DFT results

With r2SCAN + Landauer transport, we obtain for C solute occupying an interstitial site at a Σ75 (3 -4 0)/(2 -11 10) asymmetric boundary in bcc Mo, θ = 52.2° (position 133 in the MLIP stability order of 140 sites (most stable = 1), coverage of 0.67 solute atoms per nm²) (remark: this method missed its lab check on pure metals' clean boundaries) an added area-specific resistance vs. the undoped boundary of 0.021 fΩ m², an areal resistance of 0.965 fΩ m², a mean electron reflectance with the (3 -4 0) grain as the incident side of 53.6 %, a mean electron reflectance with the (2 -11 10) grain as the incident side of 52.8 % and a G/A (Landauer) of 0.5511 ×10¹⁵ S/m².
Calculations on a Zn atom (neighbours O at 1.91, 1.91 and 2.10 Å; nearest metal Zn at 2.77 Å; 2.08 Å from the defect) with the most spin in its sphere at an O vacancy (charge +1; the missing O was bonded to 4 Zn; nearest metals Zn at 1.8 Å, Zn at 2.0 Å, Zn at 2.1 Å, Ga at 2.9 Å and Zn at 3.0 Å) in amorphous Ga-Zn oxide (Ga:Zn = 1:2) with HSE06 on r2SCAN geometries (remark: not checked against measurements; a learned potential made the glass; the isotropic part lacks core polarization; this form is never the stable one in HSE06) yield an isotropic value of the ⁶⁷Zn hyperfine A tensor of 194 MHz, a smallest-magnitude ⁶⁷Zn A-tensor principal component of 184 MHz, an intermediate-magnitude principal component of the zinc-67 hyperfine interaction of 187 MHz and a principal ⁶⁷Zn hyperfine coupling constant of largest magnitude of 212 MHz.
With HSE06 hybrid DFT, we obtain for W on Hf's site next to a vacancy of Hf in HfZrO4 (space group Pc) (an ordered alloy, in its lowest form at each charge) (remark: the supercell may bias an open shell's anisotropy; not checked against measurements) a minimum principal component of the elastic dipole tensor, charge state -3, Fermi level at the valence band maximum (positive for expansion) of 1.0 eV, an intermediate principal value of the force dipole tensor (elastic dipole, positive for dilation of the crystal) in the -3 charge state, E$_F$ at the valence band top of 11.0 eV and an elastic dipole tensor, max. principal value (q = -3, E$_F$ at VBM, > 0 for expansion) of 12.5 eV.
Calculations on the reaction HfCp2Cl2 → Hf(C5H5)2Cl* + Cl* (HfCp2Cl2 = dichlorobis(cyclopentadienyl)hafnium) on a-Ta$_2$O$_5$ slab with 4.7 surface OH per nm² (surface cell area 1.27 nm², p = 10 Pa) with transition-state theory on HSE06-D3(BJ)//r2SCAN+rVV10 (remark: r2SCAN+rVV10 missed its lab check on sticking probabilities; one patch of a glass that a learned potential made; the slab has a lower form) yield a log10(k/s⁻¹) from the adsorbed state at 250 °C of 5.9.
With transition-state theory on HSE06-D3(BJ)//r2SCAN+rVV10 with a ωB97M-V cluster correction, we obtain for the etch step (*Si)SiH2F + H2O(g) → *SiH + SiH2F(OH)(g) (H2O breaking the last Si-Si back bond) on Si(111) surface with each topmost Si atom bonded to one H atom (computational cell spanning 1.15 nm² in the surface plane) (remark: r2SCAN+rVV10 missed its lab check on barriers) a base-10 logarithm of the reaction rate in s⁻¹ per unoccupied site, starting from the gaseous reactant at 1 Torr and 25 °C of -15.8, a base-10 logarithm of the reaction rate in s⁻¹ per unoccupied site, starting from the gaseous reactant at 1 Torr and 250 °C of -8.1, a base-10 logarithm of the reaction rate in s⁻¹ per unoccupied site, starting from the gaseous reactant at 1 Torr and 600 °C of -3.9 and a base-10 logarithm of the first-order rate constant in s⁻¹ for reaction of the adsorbed reactant at 25 °C of -9.0.
Calculations on an ordered monolayer of the thiol C12H26S (R-SH → RS* + ½ H2, R = dodecyl) on unmodified gold (111) with rev-vdW-DF2 (remark: this kind of calculation missed its lab check; without the metal adatoms that real thiolates bind; without the herringbone reconstruction) yield a SAM packing density with the lowest energy per adsorbate (3.92 vs 4.58 vs 5.49) of 4.58 molecules/nm².
Calculations on an unsupported (100) film with a thickness of 0.44 nm, made of cubic cobalt monosilicide (CoSi) (space group P2$_1$3) (8-atomic-layer slab, both surfaces Co/Si-terminated and cut 1.32 Å above the next Co/Si layer, T = 300 K, transport along the lower-conductance in-plane <100> direction, projected onto atomic spheres) with r2SCAN meta-GGA (remark: magnetic here, unlike the bulk, perhaps spuriously; functionals differ widely on its moments) yield a ballistic conductance projected onto layer 1 from the top (Si), normalised to the total of 4.1 %, a ballistic conductance projected onto layer 2 from the top (Co), normalised to the total of 22.6 %, a ballistic conductance projected onto layer 3 from the top (Co), normalised to the total of 23.6 %, a ballistic conductance projected onto layer 4 from the top (Si), normalised to the total of 2.3 %, a ballistic conductance projected onto layer 5 from the top (Si), normalised to the total of 2.9 % and a ballistic conductance projected onto layer 6 from the top (Co), normalised to the total of 23.8 %.
With r2SCAN meta-GGA, we obtain for oxygen-doped wurtzite Al$_{0.75}$Sc$_{0.25}$N (6.25% of the anion sites) with 2.08% compensating cation vacancies ((0001) layer biaxially strained by -1%, one Al$_{35}$Sc$_{12}$N$_{45}$O$_3$ quasirandom cell, no configurational averaging) (remark: not checked against measurements) an open-circuit longitudinal sound velocity along the c axis of 9.57 km s⁻¹.
With r2SCAN meta-GGA, we obtain for an O atom (bonded to 2 In and 1 Ga; to 3 In and 1 Ga without the defect; 3.71 Å from the defect) at interstitial H (charge +1; as a hydroxyl; nearest metals In at 2.4 Å, Ga at 2.6 Å, In at 2.7 Å, In at 2.9 Å and Ga at 3.2 Å) in amorphous ternary oxide containing indium and gallium in a mole ratio of 3 to 1 (remark: such values missed their lab check; a learned potential made the glass) a ¹⁷O quadrupolar coupling constant C_Q of 3.36 MHz and a η (EFG) of 0.77.
Calculations on an O atom (bonded to 4 Al at 1.83 to 2.01 Å; 2.2 Å from the defect's centre; 2.6 Å into the amorphous Al2O3 from the interface at the Ga face (0001) of Al0.25Ga0.75N) at an O vacancy (charge +2; 0.8 Å into the amorphous Al2O3 from the interface at the Ga face (0001) of Al0.25Ga0.75N) in a stack of Al2O3 on Al0.25Ga0.75N(0001) with HSE06 ΔSCF (remark: atoms' shifts narrowly missed their lab check; one small model of the interface; the glass has partly ordered) yield an O 1s binding energy shift relative to the average inside the defect-free amorphous Al$_2$O$_3$ of 2.07 eV.
Calculations on O vacancy with added F near the amorphous HfO$_2$/amorphous InGaZnO$_4$ interface (in the amorphous HfO$_2$, 1.1 Å away from interface 1) with HSE06 hybrid DFT (remark: one site in one model; shallow levels aren't counted; includes a wider rearrangement of the stack) yield a stable charge q between the valence and conduction band edges of a-InGaZnO$_4$ of 1 e.
Calculations on a C atom (in C9H17HfN2O3; bonded to 3 H and N; one of 4 alike) of the adsorbed product of the step O-Hf(C5H5)(NMe2)2* + O3 → O-Hf(NMe2)2(C5H5O3)* (earlier: HfCp(NMe2)3 binds at O-H and loses NMe2 as HNMe2) on α-cristobalite SiO2(101) with 4.9 single silanols per nm² (coverage 0.61 per nm²) with PBEsol ΔSCF on r2SCAN+rVV10 geometries (remark: not checked against measurements; the product may have lower forms) yield a binding-energy shift of the C 1s photoelectron line from that of C with 3 H and one N as bonded neighbours in the gaseous HfCp(NMe2)3 precursor of 0.27 eV.